Simulation summary

| Formula | Space group | Case | measured | Theory | Remark | Result |
|---|---|---|---|---|---|---|
| c-titanium disulphide | - | - | - | GGA-PBE | - | lowest optical phonon at the zone centre (negative if imaginary) -67.67 cm⁻¹ |
| rhombohedral MgSnBi2 | R3m | - | - | GGA-PBEsol | - | energy of formation 0.0 eV per atom |
| trigonal ordered Ga0.5Al0.5P | P3m1 | ε_[11-20] = +0.75%, uniaxial | - | GGA-PBE | without LO-TO splitting | top optical phonon 434 cm⁻¹ |
| alpha-MoSi2 | I4/mmm | -2% biaxial strain in the (110) plane | unstrained MoSi2 (C11b, I4/mmm): density 6.3 g/cm³; unstrained MoSi2 (CaC2 type, I4/mmm): a = 3.203, c = 7.89 Å | GGA-PBE | - | lattice constant a 3.195 Å; lattice constant c 7.713 Å; density 6.420 g/cm³; mean distance to the nearest neighbour 2.558 Å; shortest distance from Si to its first shell of neighbours 2.553 Å; longest distance from Si to its first shell of neighbours 2.635 Å |
| hexagonal titanium monosulphide (TiS) | P-6m2 | ε_[0001] = -2%, uniaxial | - | GGA-PBE | - | computed band gap 0.0 eV |
| HfSnS2Se2 | Pm | - | - | PET-OMAD-S+D3(BJ) (machine-learned potential) | - | bulk modulus 43 GPa |
| tetragonal TlCu4Se3 | P4/mmm | - | - | PET-OMAD-S (machine-learned potential) | - | energy of formation -0.2 eV per atom |
| tetragonal Hf2CTe2 | I4/mmm | - | - | DFT-LDA | - | energy of formation -0.5 eV per atom |